When Al5 Co1 Cu4(010) surface (space group C2/m) (6.0 Å thick) is calculated with DFT-PBEsol, the surface energy is 1.67 J/m².

We ran PET-MAD-S 1.6 (machine-learned potential) on Cd1 Pb2 S1 Te2(11-20) surface (space group P-3m1) (8.7 Å thick) and found that its surface energy is 0.17 J/m².

We ran SCAN on the (11-20) surface of RbIrTe2 (space group R-3m) (8.2 Å film) (remark: doubtful: it includes the strain energy of another functional's geometry) and found that its surface energy is 0.56 J/m².

We ran SevenNet-0 (machine-learned potential) on the (100) surface of Mg4Rh3Cu (space group I4/mmm) (6.6 Å film) and found that its surface energy is 1.35 J/m².

We ran HISS on Ga3 La1 Zn1(001) surface (space group P2_1/m) (22.8 Å thick) (remark: doubtful: it includes the strain energy of another functional's geometry) and found that its surface energy is 0.96 J/m².

When B1 Fe1 Ta1(10-10) surface (space group P-62m) (5.1 Å thick) is calculated with DFT-PBEsol, the surface energy is 4.11 J/m².

When Cu1 Gd1 In1(10-10) surface (space group P-62m) (12.8 Å thick) is calculated with MACE-MPA-0 (machine-learned potential), the surface energy is 1.14 J/m².

When Mo2 V9(110) surface (space group C2/m) (4.0 Å thick) is calculated with rev-vdW-DF2 (remark: doubtful: it includes the strain energy of another functional's geometry), the surface energy is 2.99 J/m².

We ran DFT-HSE06 on Al1 Au4(001) surface (space group I4/m) (9.5 Å thick) (remark: doubtful: it includes the strain energy of another functional's geometry) and found that its surface energy is 1.20 J/m².

We ran PET-OMAD-S (machine-learned potential) on Au4 Cu5 Zn1(010) surface (space group C2/m) (7.7 Å thick) and found that its surface energy is 1.44 J/m².

When the (010) surface of Pd6AgZn2 (space group Fmmm) (10.9 Å film) is calculated with DFT-HSE06 (remark: doubtful: it includes the strain energy of another functional's geometry), the surface energy is 1.39 J/m².

When B2 C1 Rh2 Y1(100) surface (space group I4/mmm) (5.6 Å thick) is calculated with DFT-PBEsol, the surface energy is 2.22 J/m².